Simulation summary

Compound; Symmetry; System; lab value; Functional; Result
ferroelectric orthorhombic ZrO2; -; ε_[010] = +1.5%, uniaxial; -; DFT-PBE; "distance from Zr to its farthest first-shell neighbor 2.299 Å; average strain perpendicular to the loading direction -0.414 %"
GaVMg14; No. 38; -; -; PBE+D3(BJ)-ATM; net magnetization 0.20 μB/atom
AlB2-type CrB2; No. 191; at p = 8 GPa; -; AM05; net magnetization 0.05 μB/atom
PbSiGe2; No. 3; -; -; PET-OMat-S (machine-learned potential); lowest Γ-point phonon frequency excluding acoustic modes (imaginary reported as negative) 26.92 cm⁻¹
SnSi4C5; No. 156; -; -; DFT-PBEsol; electron effective mass m* 0.34 m₀
rock-salt CaSe; Fm-3m; -; band gap 3.85 eV (NaCl type, single crystal, 2 K, indirect, X conduction band to Gamma valence band); GW (G0W0 from PBE); theoretical E_gap 3.73 eV
AlGaB2N4; No. 156; -1.5% (0001) biaxial strain; -; PET-MAD-S 1.6 (machine-learned potential); "energy relative to the unstrained structure 7.373 meV/atom; mean biaxial stress (tension positive) -9.687 GPa"
Nb3Ta; No. 223; -; -; PW91; theoretical E_gap 0.00 eV